{"formula": "Al", "sg": "Fm-3m", "case": "substrate-free layer, 1.15 nm thick, parallel to the (111) plane, 5 atomic planes, ordered array of 7.3 N adatoms per nm² on the upper surface", "xc": "RPBE on rescaled r2SCAN geometries", "density of states at the Fermi energy per conductor atom [states/(eV atom)]": 0.417}